Simulation summary

B substituting for the C atom at a dangling-bond site (three Si back bonds) near the interface between SiO₂ and the polar faces of 4H-SiC, depth 0.9 Å in the 4H-SiC, SiO₂ on C-face (0001̄), interface 2 by HISS (remark: one site in one model; one charge is only metastable; the same calculation in HSE06 missed its lab check) => thermodynamic charge-state transition energy (-1/-2) measured from the valence band top of 4H-SiC 4.39 eV